Within r2SCAN+rVV10, triclinic Li3Ge4Br11 (space group P-1, No. 2) is found to have a magnetization M of 0.00 μ_B/atom.

Li5MgAlSn (space group R3m) was studied in DFT (r2SCAN), where its spectral width of the transparent region above the lowest plasmon frequency equals 0.00 eV, its width of the photon-energy range with indefinite permittivity equals 0.00 eV, its chroma C* equals 28, its L* colour parameter equals 63, its CIELAB a* equals 3 and its CIE 1976 colour parameter b* equals -27.

cubic AgTe3 (space group Im-3m, No. 229) was studied in DFT (r2SCAN), where its E_f equals -0.01 eV/atom.

Within hybrid DFT (HSE06), rhombohedral CaBr2 (space group R-3m, No. 166) is found to have a theoretical smallest direct gap of 5.85 eV.

Y3GePo2 (space group P-3m1) was studied in r2SCAN+rVV10, where its density equals 7.11 g/cm^3, its signed distance to the hull of all other phases (positive above) equals 16 meV atom⁻¹, its E_coh equals 4.91 eV/atom and its DOS(E_F) equals 0.35 per eV per atom.

monoclinic KI3Cl2 (space group P2_1/m, No. 11) was studied in HSE06 with spin-orbit coupling, where its theoretical band gap E_g equals 2.52 eV.

Within DFT (r2SCAN), Li7Cu4Si4 (space group P-43m) is found to have a density of 3.59 g/cm^3, an E_coh of 3.23 eV/atom and a DOS(E_F) of 0.307 per eV per atom.

Within DFT (r2SCAN), hexagonal Ba5Ga5Pb (space group P-6m2, No. 187) is found to have a density of 5.98 g/cm^3, a signed distance to the hull of all other phases (positive above) of 9 meV atom⁻¹, an E_coh of 3.07 eV/atom and a DOS(E_F) of 0.35 per eV per atom.